Computed values

| compound | symmetry | system | theory | remark | result |
|---|---|---|---|---|---|
| amorphous In-Ga-Zn oxide (In:Ga:Zn = 3:1:2) | - | In atom (neighbours O at 2.09, 2.10, 2.16, 2.17, 2.37 and 2.41 Å; nearest metal Ga at 3.14 Å; 2.84 Å from the defect) at interstitial H (charge +1; as a hydroxyl; nearest metals Ga at 2.7 Å, In at 2.8 Å, In at 2.8 Å, In at 2.8 Å and Zn at 2.9 Å) | LAK ΔSCF on r2SCAN geometries | not checked against measurements; a learned potential made the glass; includes a lasting rearrangement of the glass; without the cell's charged background, about 0.2 eV higher per unit of positive charge | core-level In 3d binding-energy shift (relative to its element's mean in the defect-free film) 0.26 eV |
| bare Si(100), with buckled dimers (p(2×2)) | - | Si atom (bonded to 2 H and 2 I) of intact adsorbed SiH2I2, coverage 0.85 per nm² | r2SCAN ΔSCF on r2SCAN+rVV10 geometries | its lab check passed, but had no case like this; at best metastable, as a reacted form is lower; less sure, as electrons probably drifted into a level that the hole pulls down | core-level Si 2p3/2 binding energy (from the vacuum level of the adsorbate-free surface, calibrated to one measured line) 106.92 eV; core-level Si 2p3/2 binding-energy shift (relative to the substrate's own line) 2.67 eV; final-state (screening) part of the Si 2p3/2 shift (relative to the substrate's own line) 0.67 eV |
| hydroxylated α-cristobalite SiO2(101) (single silanols, 4.9 OH/nm²) | - | C atom (in C11H13Hf; bonded to H, 2 C and Hf; one of 10 alike) of the adsorbed product of the step O-H* + HfCp2Me2 → O-Hf(C5H5)2Me* + CH4, coverage 0.61 per nm² | HSE06 ΔSCF on r2SCAN+rVV10 geometries | its lab check passed, but had no case like this; the product may have lower forms | core-level C 1s binding energy (from the vacuum level of the adsorbate-free surface, calibrated to one measured line) 290.25 eV |
| amorphous Si3N4 with 4.3 NH2 and 4.3 NH per nm² | - | reaction N-H* + Ru(EtCp)2 → N-Ru(EtCp)* + EtCpH (Ru(EtCp)2 = bis(ethylcyclopentadienyl)ruthenium) at a full inhibitor layer of CF3COOH (bound by CF3COOH + NH2* → C2O2F3* + NH3; 3.4 per nm²), 1.16 nm² cell | r2SCAN+rVV10 | not checked against measurements; its edge-sharing tetrahedra may be unusually reactive; one patch of a glass that a learned potential made; the slab has a lower form | transition-state energy (relative to the separated reactants) 3.25 eV; activation barrier (from the adsorbed state) 4.04 eV; shift of the transition-state energy by the inhibitor (inhibited less uninhibited surface, each at its best site) 1.64 eV; reaction energy (from the separated reactants to the adsorbed products) 2.13 eV; reaction energy (from the separated reactants to the separated products) 2.47 eV |
| a-Al2O3 (7.2 OH/nm²) | - | B atom (bonded to 3 C, and to O of the surface) of intact adsorbed BMe3, coverage 0.90 per nm² | r2SCAN+rVV10 | one small patch, and a learned potential made the glass; the surface is metastable, as it has a lower form | shortest bond length B-C 1.61 Å; longest bond length B-C 1.63 Å; bond length B-O (to the surface) 1.64 Å; height above the adsorbate-free surface's top heavy atom 0.7 Å |
| gas-phase reaction CoCp(CO)2 + Si(OH)4 → Co(OSi(OH)3)(CO)2 + CpH | - | second reactant: a molecular model of a silanol, in a model with no Si-H; surface modeled: silica | transition-state theory with Eckart tunneling on PW6B95-D3(BJ)//ωB97X-D3(BJ) | not checked against measurements; needs a change of spin, so may be far slower | log10 of the rate constant in cm³ molecule⁻¹ s⁻¹ (100 °C, triplet path, high-pressure limit) -27.2; log10 of the rate constant in cm³ molecule⁻¹ s⁻¹ (200 °C, triplet path, high-pressure limit) -24.5; log10 of the rate constant in cm³ molecule⁻¹ s⁻¹ (300 °C, triplet path, high-pressure limit) -22.7; log10 of the rate constant in cm³ molecule⁻¹ s⁻¹ (400 °C, triplet path, high-pressure limit) -21.4 |
| 1 ML H(fcc)/Ru(0001) | - | intact adsorbed 1,3-dimethylimidazol-2-ylidene, coverage 0.99 per nm² | r2SCAN on r2SCAN+rVV10 geometries | at best metastable, as a reacted form is lower | work function with the adsorbate 3.22 eV |
| cubic Lu4PdGa12 | #229 | r2SCAN structure | DFT-PBEsol | - | product ρλ of resistivity and mean free path (constant mean free path) 29.3 ×10⁻¹⁶ Ω m² |
| amorphous hydrogenated silicon carbonitride (a-SiCN:H) containing 39 at.% hydrogen (Si36N22C28H54 model) | - | reaction Si-CH3 + H2O → Si-OH + CH4 of one molecule with one Si-CH3 bond, at one 1.86 Å bond picked as typical, with the attacked Si bonded to 2 N and 2 C, and the leaving C to 3 H and 1 Si at angles of 110°, 110° and 113° to the bond | rev-vdW-DF2 on r2SCAN+rVV10 geometries | the same calculation in r2SCAN+rVV10 missed its lab check on reaction energies; the glass is a bond-switching model | reaction energy (from the free gas and the empty glass, with the by-product removed to the gas, negative if favourable) -1.11 eV |
| otherwise H-covered Si(001)-2×1 | - | reaction BH2* + H* → BH* + H2(g) (elimination from an adsorbed fragment; the group's H leaves with the other site's H) at neighbouring atoms of two dimers in one row (Ge-BH2 and Ge-H), 2.36 nm² cell | r2SCAN+rVV10 | not checked against measurements; the surface rearranged as it relaxed | reaction energy (to the separated products, at the best site found) 0.86 eV |
| the aqueous cleavage of the Si-H bond of Si(OSiH3)3-H (a cluster model of silicon's native oxide) by water (helped by HF) | - | 3 further explicit waters, etchant at 1 mol/L, associative path | ωB97M-V/C-PCM//B3LYP-D4 | this method missed its lab check | Gibbs energy of the reactant complex relative to the separated reactants (25 °C) 44.2 kJ/mol; Gibbs energy of the first transition state relative to the separated reactants (Si-O forms and 2 H transfers, 25 °C) 106.0 kJ/mol; Gibbs energy of the intermediate relative to the separated reactants (adduct, 25 °C) 104.1 kJ/mol; Gibbs energy of the second transition state relative to the separated reactants (Si-H breaks and 2 H transfers, 25 °C) 129.9 kJ/mol; Gibbs energy of the product complex relative to the separated reactants (25 °C) -51.9 kJ/mol |
| dissociative attachment process e + OsOCl3 → O + OsCl3⁻ in the gas phase | - | - | B2GP-PLYP-D3(BJ)//ωB97X-D3(BJ) | not checked against measurements | thermochemical threshold energy at 0 K 2.53 eV |
| gaseous IF6⁺ | - | singlet, cation of: iodine hexafluoride | ωB97X-D3(BJ) | - | Hirshfeld charge on the I atom 1.18 e; Hirshfeld charge on each F atom -0.03 e |
| Ga-O bond breaking by HBr(aq) in Ga2O3 modeled as a Ga(OH)2(H2O)-OGa(OH)2(H2O) cluster | - | 3 further explicit waters, etchant at 1 mol/L, its parts already together, a path on which the metal first binds the new group | ωB97M-V/SMD//B3LYP-D4 | this method missed its lab check; includes the metal's uptake of water; the metal may hold too few waters; forms with a further bridge, which can be much lower, were left out | Gibbs energy of the reactant complex relative to the separated reactants (25 °C) -10.8 kJ/mol; Gibbs energy of the intermediate relative to the separated reactants (with the bond whole and a new group other than water on the metal, 25 °C) -43.6 kJ/mol; Gibbs energy of the second transition state relative to the separated reactants (Ga-O breaks, 25 °C) -9.5 kJ/mol; Gibbs energy of the product complex relative to the separated reactants (25 °C) -32.3 kJ/mol |
| hexagonal ZrB2 | #191 | Ni_Zr, rich limits set by the pure elements or spontaneous vacancies, ignoring other compounds | RPBE on r2SCAN geometries | not checked against measurements; may not be converged with the cell's size | solution energy (Zr-rich, Ni from bulk Ni) 4.33 eV; solution energy (B-rich, Ni from bulk Ni) 1.34 eV |
| amorphous InGaZnO_x (In/Ga/Zn molar ratio 2/1/2) | - | O atom (neighbours Zn at 1.95 Å (which has 4 O), In at 2.09 Å (6 O), In at 2.20 Å (6 O)), defect-free, quenched sample 3, 1 eV broadening, energy scale calibrated to ZnO's measured peak | r2SCAN with half a core hole | not checked against measurements; a learned potential made the glass | peak cross-section of the O K-edge absorption (1st of 4 peaks) 0.95 Mb; peak cross-section of the O K-edge absorption (2nd of 4 peaks) 0.92 Mb; peak cross-section of the O K-edge absorption (3rd of 4 peaks) 0.69 Mb; peak cross-section of the O K-edge absorption (4th of 4 peaks) 0.84 Mb |
| the gas-phase abstraction TaF5 + SiH3 → TaF4 + SiH3F | - | - | ωB97M-V//ωB97X-D3(BJ) | this method missed its lab check on transition metals' reaction enthalpies; strong spin-orbit coupling is left out | reaction enthalpy at 298 K -56.9 kJ/mol; Gibbs energy of reaction at 100 °C and 1 bar -61.5 kJ/mol; Gibbs energy of reaction at 200 °C and 1 bar -62.7 kJ/mol; Gibbs energy of reaction at 300 °C and 1 bar -63.8 kJ/mol; Gibbs energy of reaction at 400 °C and 1 bar -64.9 kJ/mol |
| reaction S(O)H2(g) + e⁻ → S(O)H⁺(g) + H(g) + 2e⁻ | - | - | PBE0-D3(BJ)//ωB97X-D3(BJ) | not checked against measurements | thermochemical threshold energy at 0 K 12.52 eV |
| bare Mo(110) | - | MoCl5 adsorbed on a full inhibitor layer of hexafluoroacetylacetone (enol) (bound by Hhfac → C5HO2F6* + ½ H2; 2.6 per nm²), 1.54 nm² cell, gas at 10 Pa | transition-state theory on optB88-vdW//r2SCAN+rVV10 | not checked against measurements; the adsorbed precursor has a lower state, perhaps behind a barrier; with estimated vibrations | log10 of the equilibrium fractional coverage by the intact molecule, ignoring reactions (400 °C) -9.2 |
| otherwise H-terminated Al0.25Ga0.75N(0001) | - | reaction NH2* + H* → NH3(g) (recombinative desorption) at two neighbouring top atoms (Ga-NH2 and Ga-H), H on three top atoms in four, 1.04 nm² cell | r2SCAN+rVV10 | one random arrangement of the alloy; the surface rearranged as it relaxed | zero-point correction to the activation barrier -0.09 eV; zero-point correction to the reaction energy (to the separated products) -0.04 eV |
| decomposition of chemisorbed or physisorbed CH2OH to surface-bound HCHO and H on Ni/Si-terminated NiSi(111) | - | - | r2SCAN+rVV10//rev-vdW-DF2 | not checked against measurements | reaction energy (each species adsorbed separately) -1.16 eV |
| CH3C(CH)CH3 adsorbed on Al-terminated γ-TiAl(110) | - | - | optB88-vdW//rev-vdW-DF2 | the same calculation in rev-vdW-DF2 missed its lab check | formation energy (against CH4(g) and H2(g)) 3.00 eV |
| N in place of one Al atom in the top plane of the Al-terminated θ-CuAl2(001) surface | - | N relaxes off the site | BEEF-vdW on rescaled rev-vdW-DF2 geometries | the same calculation in rev-vdW-DF2 missed its lab check on pure metals | substitution energy (N taken from gaseous NH3 minus 3/2 H2, Al returned to solid Al) 0.52 eV |
| bare, unpassivated (100) TiN | - | N atom (bonded to N, and to Ti of the surface) of intact adsorbed N2O, coverage 0.86 per nm² | r2SCAN ΔSCF on r2SCAN+rVV10 geometries | its lab check passed, but had no case like this; at best metastable, as a reacted form is lower | core-level N 1s binding energy (from the Fermi level, calibrated to one measured line) 397.71 eV; core-level N 1s binding-energy shift (relative to the substrate's own line) 0.49 eV; initial-state part of the N 1s shift (relative to the substrate's own line) 0.41 eV; final-state (screening) part of the N 1s shift (relative to the substrate's own line) 0.08 eV |